Calculations on the etch step (*O)3TiF + HCl(g) → (*O)2TiClF···*OH (HCl adding across the Ti-O back bond; Ti in place of the reacting Si atom) on single-silanol-terminated (101) surface of α-cristobalite SiO2 with a hydroxyl density of 4.9 nm⁻² (simulation box with 1.63 nm² in-plane area) with transition-state theory on HSE06-D3(BJ)//r2SCAN+rVV10 with a ωB97M-V cluster correction (remark: r2SCAN+rVV10 missed its lab check on barriers) yield a log10 of the rate of passage through the TS in s⁻¹ per free site from the gas-phase reactant at 1 Torr and 25 °C of -1.5, a log10 of the rate of passage through the TS in s⁻¹ per free site from the gas-phase reactant at 1 Torr and 250 °C of 0.3, a log10 of the rate of passage through the TS in s⁻¹ per free site from the gas-phase reactant at 1 Torr and 600 °C of 1.3, a log10 k (k in s⁻¹, reaction from the adsorbed state, 25 °C) of 0.9, a log10 k (k in s⁻¹, reaction from the adsorbed state, 250 °C) of 5.8 and a log10 k (k in s⁻¹, reaction from the adsorbed state, 600 °C) of 8.4.
With transition-state theory on r2SCAN+rVV10, we obtain for the reaction SnH4(g) → SnH3* + H* (dissociative adsorption; SnH3 goes to the Si adatom and H to the Si rest atom) at an adatom and the nearest rest atom (bare Si and bare Si) on clean Si(111) 2×2 surface with Si adatoms (slab model with a 1.54 nm² lateral cell) (remark: this method missed its lab check on barriers; a barrierless path may exist; a lower path may exist) a log rate (base 10, s⁻¹ per free site) with the gas at 1 Torr as the initial state, at 400 °C of 3.3, a log rate (base 10, s⁻¹ per free site) with the gas at 1 Torr as the initial state, at 600 °C of 3.1, a log rate (base 10, s⁻¹ per free site) with the gas at 1 Torr as the initial state, at 800 °C of 3.1, a log rate (base 10, s⁻¹ per free site) with the gas at 1 Torr as the initial state, at 1000 °C of 3.1, a log10 of the surface reaction rate constant in s⁻¹, starting from the adsorbed state, at 400 °C of 10.7 and a log10 of the surface reaction rate constant in s⁻¹, starting from the adsorbed state, at 600 °C of 10.8.